DFT results

| crystal | system | functional | atoms-in-molecules (AIM) charge of the reacting W atom at the transition state [e] | atoms-in-molecules (AIM) charge of the reacting C atom at the transition state [e] | atoms-in-molecules (AIM) charge of the reacting H atom at the transition state [e] |
|---|---|---|---|---|---|
| bare W(110) slab | reaction Hf(NMe2)4 → C8H23HfN4* + H* (by C-H scission; Hf(NMe2)4 = tetrakis(dimethylamido)hafnium) at a full inhibitor layer of 1,3-diisopropylimidazol-2-ylidene (bound by IiPr → C9H15N2* + ½ H2; 1.3 per nm²), surface cell area 1.48 nm² | r2SCAN+rVV10 | 0.21 | 0.17 | -0.19 |